Computed values

Formula  Space group  Theory  Remark  Energy of mixing ΔE$_{mix}$ (reference states: W$_{3}$Cu$_{2}$Al$_{4}$ and Nb$_{3}$Cu$_{2}$Al$_{4}$, both in space group C2/m) [meV atom⁻¹]
NbW2Cu2Al4  C2/m  SG4  doubtful: the cell and its end members may not have kept one structure  11.32